Computed values

compound	symmetry	case	functional	result
Pa2AuZn3	Fmmm	-	r2SCAN	heat of formation -0.25 eV/atom
Li2SnSiS4	#121	-	HSE06	calculated minimum vertical gap between the valence and conduction bands 2.56 eV; calculated electronic band gap E_g with SOC included 2.32 eV
BaYFe2O5	#51	(010)-oriented surface	r2SCAN	E_surf 0.72 J/m²
Ni14ZnSi	I4/mmm	-	r2SCAN	heat of formation -0.12 eV/atom